At the LAK on r2SCAN geometries level, an O atom (bonded to 2 Ga and 1 Zn; to 2 Ga and 2 Zn without the defect; 2.53 Å from the defect) at an O vacancy holding two H (charge 0; as two H on metals; the missing O was bonded to 1 In, 1 Ga and 2 Zn; nearest metals Ga at 1.8 Å, Zn at 1.8 Å, Zn at 2.5 Å, In at 2.9 Å and Zn at 3.5 Å) in amorphous In-Ga-Zn oxide (In:Ga:Zn = 1:3:6) (remark: such values missed their lab check; a learned potential made the glass; includes a lasting rearrangement of the glass) shows a quadrupole coupling C_Q of ¹⁷O of 4.34 MHz.